Calculated properties

Compound; Case; Method; Remark; Log10 of the prefactor of the forward reaction in s⁻¹ (250 °C); Log10 of the rate constant of the forward reaction in s⁻¹ (250 °C)
a-HfO₂ with a surface OH coverage of 6.7 per nm²; "reaction C5H13O2Si* + H* → C3H8 + C2H6O2Si* at a full inhibitor layer of trimethoxy(propyl)silane (bound by Si(nPr)(OMe)3 + H* → SiC5H13O2* + CH4O; 2.5 per nm²), surface cell area 1.19 nm²"; transition-state theory on r²SCAN+rVV10; "this method missed its lab check on layers' densities and losses; one patch of a glass that a learned potential made; with estimated vibrations"; 14.3; -7.1